First-principles data

Crystal & Space group & Case & Theory & Result \\
\hline
Zr$_{2}$Ti$_{2}$CN$_{3}$ & R3m & (11$\bar{2}$0) facet, 6.3 Å thick film & DFT-r2SCAN & work function Φ 3.02 eV \\
ScAl$_{3}$Se$_{4}$Te$_{2}$ & C2 & - & rVV10 & effective mass of electrons 0.35 m₀ \\
gallium aluminum antimonide (GaAl$_{5}$Sb$_{6}$) & R3 & Sn-for-Ga substitution ($\mathrm{Sn_{Ga}}$), 1/4 substitution & DFT-r2SCAN & computed largest gap near E$_{F}$ 0.888 eV; computed HOMO-LUMO gap 0.000 eV \\
magnesium vanadium oxide (Mg$_{3}$VO$_{4}$) & Pm$\bar{3}$m & - & DFT-PBEsol & largest local spin magnetic moment μ$_{spin}$ 2.402 Bohr magnetons \\
Cu$_{3}$AsS$_{4}$ & P$\bar{4}$3m & Si-for-As substitution ($\mathrm{Si_{As}}$), 1/4 substitution & DFT-PBEsol & energy of substitution -1.82 eV \\
Fe2PtNi & I4/mmm & (100) surface, 3.6 Å film & PBEsol+SOC & magnetization M 1.81 Bohr magnetons per atom \\
tantalum iridium oxide (TaIrO$_{4}$) & C2/m & (100) facet, 11.9 Å thick film & DFT-r2SCAN & surface energy 1.61 J/m2 \\
Sr3PbTe4 & P4/mmm & - & DFT-PBEsol & min. optical phonon freq. at Γ (imag. as negative) 22.82 1/cm; mean clamped-ion dielectric constant 9.716; orientationally averaged refractive index in the long-wavelength limit 3.117 \\